Calculated properties

With r²SCAN, we obtain for tetragonal Ga4CO4 [I-4] an electron effective mass m* of 0.26 m_e.

With MS0, we obtain for monoclinic Sr2Ca4TeSe5 [C2] (remark: doubtful) an electron effective mass m* of 0.40 m_e.

Calculations on monoclinic Sb2SSe2 [C2/m] with MS1 yield an electron effective mass m* of 0.17 m_e.

Calculations on triclinic In4BiSb3S4 [P1] with rVV10 yield an electron effective mass m* of 0.13 m_e.

Calculations on KNa2Au3C6 [C2/m] with GGA-PBEsol yield an electron effective mass m* of 0.31 m_e.

With r2SCAN+SOC, we obtain for tetragonal KTlH2I4 [I422] an electron effective mass m* of 0.52 m_e.

With GGA-PBEsol, we obtain for tetragonal Rb2SF4Br2 [I4/mmm] (remark: doubtful) an electron effective mass m* of 0.45 m_e.

Calculations on Be2CdS2Se [Cmc21] with GGA-PBEsol yield an electron effective mass m* of 0.50 m_e.

With PBEsol+D3(BJ), we obtain for rhombohedral Ge4SF6 [R3] an electron effective mass m* of 0.91 m_e.

Calculations on NaLi2VS2Se2 [Cmm2] with r2SCAN+D3(BJ)-ATM yield an electron effective mass m* of 2.00 m_e.

With GGA-PBEsol, we obtain for orthorhombic GaAlBAs3 [Imm2] an electron effective mass m* of 0.33 m_e.

Calculations on hexagonal LiIBr2 [P6_3/mmc] with rev-vdW-DF2 yield an electron effective mass m* of 0.33 m_e.